Computed values

| Crystal | Symmetry | System | Method | Remark | Result |
|---|---|---|---|---|---|
| FePt6Cu | P4/mmm | Ga substituting for Cu, 1 in 4 | PBEsol | doubtful | net spin moment of the cell 16.34 μB |
| CaMn6As4 | P-6m2 | neutral Ca-on-As antisite (9-fold site), 33-atom cell, from the pure elements | LDA | not the ground state; doubtful: it includes the strain energy of another functional's geometry | formation energy 3.85 eV |
| CoNiAs | P-62m | (10-10) surface, 5.2 Å film | HSE06 | - | work function 4.72 eV |
| Pt4SrGe12 | Im-3, #204 | Si_{Ge}, 4.17% Si substitution | PBEsol | - | density of states within about 0.4 eV of the Fermi level 0.476 states/eV per atom |